First-principles data

Compound & Symmetry & Case & Functional & Remark & Result \\
\hline
bare (110) face of tungsten & - & reaction HfCp(NMe2)3 → C11H22HfN3* + H* (by C-H scission; HfCp(NMe2)3 = (cyclopentadienyl)tris(dimethylamido)hafnium) at a full inhibitor layer of butanethiol (bound by BuSH → C4H9* + S* + ½ H2; 2.7 per nm²), less one molecule per cell,, surface cell area 1.48 nm² & r2SCAN+rVV10 & an unconfirmed saddle & Bader atomic charge of the C atom taking part in the reaction, at the transition state -0.50 e; Bader atomic charge of the H atom taking part in the reaction, at the transition state -0.14 e \\
CH3CH2C(C)(O)CHCC adsorbed on the Ru(10-15) surface & - & - & optB88-vdW//rev-vdW-DF2 & the same calculation in rev-vdW-DF2 missed its lab check & energy of formation from CH4(g), H2O(g) and H2(g) 5.68 eV \\
Rh(CH2CHCH2)2* → Rh(CH2CHCH2)* + CH2CHCH2* on Al/Rh-terminated RhAl(110) & - & - & optB88-vdW//rev-vdW-DF2 & this method puts whole depositions too far uphill & ΔE of reaction with adsorbates at infinite separation -0.01 eV \\
wurtzite CdS & P63mc & Si on Cd's site & HSE06 & - & shortest Si–S separation, defect charge +2 2.17 Å; distance of the Si atom from the lattice site, charge +2 0.01 Å \\
bare Mo(110) & - & reaction [C3H5O]* + MoCl5 → Cl* + [C3H5O]MoCl4* at a full inhibitor layer of acetone (bound by acetone → C3H5O* + ½ H2; 4.6 per nm²), 1.54 nm² cell & r2SCAN+rVV10 & not checked against measurements & final-state energy with products adsorbed, relative to reactants at infinite separation -2.09 eV \\
a-InGaZnO4 obtained at a quenching rate of 3 K ps⁻¹ & - & In atom (bonded to 6 O; to 5 O without the defect; 3.75 Å from the defect) at an O vacancy (charge +2; the missing O was bonded to 1 In, 1 Ga and 1 Zn; nearest metals Ga at 2.2 Å, In at 2.3 Å, Zn at 2.3 Å, Zn at 2.7 Å and Zn at 3.2 Å) & HSE06 on r2SCAN geometries & such values missed their lab check, which had only other elements; a learned potential made the glass & C_Q (e²qQ/h) of ¹¹⁵In 294 MHz \\
Ti & P63/mmc & Cu migration by the interstitial mechanism & optB86b-vdW on r2SCAN geometries & the same calculation in r2SCAN missed its lab check & highest transition-state energy, with the substitutional dopant as the zero of energy 2.06 eV \\
amorphous SiO2 with 4.1 OH per nm² & - & reaction [C2H3O2]* + Mo(NtBu)2(NMe2)2 → NMe2* + [C2H3O2]Mo(NtBu)2(NMe2) (Mo(NtBu)2(NMe2)2 = bis(tert-butylimido)bis(dimethylamido)molybdenum) at a full inhibitor layer of acetic acid (bound by AcOH + OH* → C2H3O2* + H2O; 3.4 per nm²), less one molecule per cell,, 1.45 nm² cell & rev-vdW-DF2//r2SCAN+rVV10 & not checked against measurements; one patch of a glass that a learned potential made; the separated products may be too high; the slab has a lower form & energy of the separated products relative to the separated reactants -0.02 eV \\
polar orthorhombic (Pca21) ZrO2 with Ce on 6.25% of the cation sites & - & (001) film, -1% biaxial strain, Zr30Ce2O64 SQS cell, homogeneous polarization switching via the tetragonal phase & LDA & the same calculation in r2SCAN+rVV10 missed its lab check; real films switch at far lower fields & intrinsic coercive field from max. dE/dP along the path, forward switching 8.3 MV/cm; intrinsic coercive field for backward switching, from the steepest slope of the energy path 7.7 MV/cm \\
silicon-I & - & interstitial Rh atom, q = 0, S = 1/2, approximately C_2v symmetry & PBEsol on HSE06 geometries & not a gapped ground state in this method; sensitive to the k-mesh & spin population summed over all Rh atoms 0.26 electrons; spin population summed over all Si atoms 0.74 electrons \\
polar orthorhombic HfO2 (space group 29) with cation-site Ca at 3.12% and compensating O vacancies on 1.56% of the O sublattice & - & (111) thin film, in-plane biaxial strain -1%, one Hf31CaO63 quasirandom supercell, homogeneous ferroelectric switching along the Pbcm path in which O²⁻ penetrates the cation planes & r2SCAN+rVV10 & this method missed its lab check; real films switch at far lower fields & intrinsic coercive field from max. dE/dP along the path, forward switching 19.7 MV/cm; intrinsic coercive field for backward switching, from the steepest slope of the energy path 18.7 MV/cm \\
a-Si3N4 with an areal density of 4.3 per nm² for NH2 and 4.3 per nm² for NH & - & reaction [C2H3O2]* + RuCpEt(CO)2 → [C2H3O2]Ru(C5H5)Et(CO)* + CO (RuCpEt(CO)2 = dicarbonyl(cyclopentadienyl)(ethyl)ruthenium) at a full inhibitor layer of acetic acid (bound by AcOH + NH2* → C2H3O2* + NH3; 4.3 per nm²), surface cell area 1.16 nm² & ωB97M-V//r2SCAN+rVV10 & not checked against measurements; its edge-sharing tetrahedra may be unusually reactive; one patch of a glass that a learned potential made; the slab has a lower form & final-state energy with products adsorbed, relative to reactants at infinite separation 0.70 eV \\
gas-phase dissociative electron attachment e⁻ + Se(tBu)Cl → SeCl⁻ + tBu & - & - & r2SCAN-D4//ωB97X-D3(BJ) & not checked against measurements & Eth (thermochemical, 0 K) -0.05 eV \\
gaseous ReI2⁻ & - & anion of: rhenium diiodide & ωB97M-V//ωB97X-D3(BJ) & - & ground-state 2S + 1 value 5 \\
gas-phase reaction Rh(acac)(cod) + NH3 → Rh(NH2)(cod) + Hacac & - & acac: acetylacetonato, cod: 1,5-cyclooctadiene & PBE0-D3(BJ) & not checked against measurements & enthalpy of reaction at 298 K 169.1 kJ mol⁻¹; ΔrS(298 K, 1 bar) 61 J/(mol K) \\
third transition state in the aqueous cleavage of the Al-O bond of [Al(OH)3-OSi(OH)3]⁻ (a cluster model of a silicate of Al) by HF & - & 3 further explicit waters, etchant at 1 mol/L, a path on which the metal first binds the new group; at this point: Al-O breaks & B3LYP-D4/C-PCM & - & aluminum–oxygen separation along the bond to the leaving group 2.542 Å; unsigned wavenumber of the imaginary mode 67 cm-1 \\
gaseous SnBr⁻ & - & triplet, anion of: tin monobromide & ωB97X-D3(BJ) & - & Sn Hirshfeld charge -0.54 e; Br Hirshfeld charge -0.47 e; Hirshfeld spin density on Sn 1.88; Hirshfeld spin density on Br 0.12 \\
bromellite (beryllium oxide) & - & B dopant on a Be site, lowest-energy configuration for each charge state & r²SCAN & not checked against measurements & lowest principal value of the defect elastic dipole, q = -1, Fermi energy at the valence-band maximum (expansion positive) 1.1 eV; intermediate principal component of the defect elastic dipole in charge state -1, Fermi energy at the valence-band maximum, positive for a defect that expands the host 4.6 eV; elastic dipole tensor, max. principal value (q = -1, EF at VBM, > 0 for expansion) 17.2 eV \\
NH2 adsorbed on Ni-terminated δ-Ni2Si(100) (axes b < a < c) & - & - & rev-vdW-DF2 & - & Bader net charge Q_ads -0.62 e; ΔWF on adsorption, 1.05 nm² per adsorbate -0.47 eV; highest unscaled harmonic adsorbate frequency ω_max 3454 cm-1 \\
gaseous AlH3(thf) & - & name: trihydrido(tetrahydrofuran)aluminium & ωB97M-V//ωB97X-D3(BJ) & - & E(cation, optimized) − E(cation, neutral geometry) -1.26 eV \\
OH-terminated amorphous Al2O3 (7.2 OH nm⁻²) & - & reaction [C5H7O2]* + Ru(tmm)(CO)3 → [C5H7O2]Ru(tmm)(CO)2* + CO (Ru(tmm)(CO)3 = tricarbonyl(trimethylenemethane)ruthenium) at a full inhibitor layer of acetylacetone (enol) (bound by Hacac + OH* → C5H7O2* + H2O; 3.6 per nm²), surface cell area 1.11 nm² & optB88-vdW//r2SCAN+rVV10 & not checked against measurements; an unconfirmed saddle; one patch of a glass that a learned potential made; the slab has a lower form & transition-state level, with the zero of energy at the separated reactants 0.96 eV; ETS − EIS, with the adsorbed state as initial state (IS) 1.68 eV \\
an interstitial O2 molecule in amorphous In-Zn oxide (In:Zn = 1:2) & - & mean over sites beside voids, Fermi level at the conduction band minimum, against O2 gas & HSE06 & a learned potential made the glass; not checked against measurements, and a related check on crystals missed; without dispersion & formation energy in charge state 0 1.36 eV; formation energy in charge state -1 0.64 eV; formation energy in charge state -2 0.27 eV \\
reaction Rh(EtCp)(chd)* → Rh(chd)* + (EtCp)* on Rh(211) & - & chd: 1,3-cyclohexadiene & rev-vdW-DF2 & this method puts whole depositions too far uphill & ΔE of reaction with adsorbates at infinite separation -1.62 eV \\
gas-phase dissociative ionization e⁻ + MoCl5(OMe2) → MoCl4(OMe2)⁺ + Cl + 2 e⁻ & - & - & PBE0-D3(BJ)//ωB97X-D3(BJ) & not checked against measurements & Eth (thermochemical, 0 K) 9.94 eV \\